## VCoNi₂Si₅ (Imm2, no. 44)
vdW-DF3-opt2 results
calculated energy gap: 0.0 eV

## stannite Cu₂HgGeS₄ (I4̄2m, no. 121), substitutional Mn on the Cu site, 1/8 substitution
PET-OMat-S (machine-learned potential) results
substitutional energy: 0.0 eV

## BaSn2O3 (Imma)
r2SCAN results
lattice parameter a: 6.205 angstrom
b-axis lattice constant: 8.112 angstrom
c-axis length: 10.25 angstrom
ρ: 5.442 g/cm^3
mean distance to the closest neighbouring atom: 2.186 angstrom
minimum nearest-neighbour distance: 2.070 angstrom

## Ba₃Ta₄O₁₂ (Im3̄m, no. 229), substitutional Bi on the Ta site, 1/8 substitution
r2SCAN results
substitutional energy: 5.4 eV

## MgCd₂O₃ (Cmc2₁, no. 36), (100) surface plane, 10.5 Å thick film
HSE06 results
calculated smallest valence-to-conduction band gap at the same k-point: 2.489 eV

## TaW₃Si₈ (C2/m, no. 12), (001) surface plane, 11.9 Å thick film
rev-vdW-DF2 results
work function: 4.5 eV

## Mg₁₅Y (P6̄m2, no. 187), substitutional In on the Mg site (site 5 of 5), 1/30 substitution
r2SCAN results
lattice parameter a: 6.491 angstrom
c-axis length: 10.25 angstrom
average distance from the impurity site to the 12 nearest atoms: 3.203 angstrom
relative change in volume per atom: -0.243 %

## RuCuZn2 (C2/m), neutral Zn-on-Cu antisite, 36-atom cell
BEEF-vdW results
D(E) averaged from about 0.4 eV below to about 0.4 eV above E_F: 0.556 states/eV per atom